First-principles data

crystal & case & functional & remark & stacking energy relative to AbBcBbA BcCaCcB [meV per unit cell] \\
\hline
bilayer of WSiGeN4 (N-Si-N-W-N-Ge-N from the bottom) on WSiGeN4 (N-Ge-N-W-N-Si-N from the bottom) in AbBcBbA AbBcBbA stacking & stacking sequence read from the bottom up, capital letters denote anions & HSE06-D3(BJ) on r2SCAN+rVV10 geometries & not checked against measurements; sensitive to the layer spacing, which this method didn't relax & 99.18 \\